ZrHf<sub>2</sub>Se<sub>6</sub> [P-31m]
functional: r2SCAN+rVV10
lowest optical phonon at the zone centre (negative if imaginary): 57.35 cm⁻¹

MoWO<sub>6</sub> [P4/nmm]
functional: PET-MAD-S 1.6 (machine-learned potential)
lowest optical phonon at the zone centre (negative if imaginary): -174.2 cm⁻¹

TiO2-II [Pbcn]
functional: PBE
lowest optical phonon at the zone centre (negative if imaginary): 132.1 cm⁻¹

Fe2Pt3Ni3 [P4mm]
functional: MACE-MPA-0 (machine-learned potential)
lowest optical phonon at the zone centre (negative if imaginary): 95.50 cm⁻¹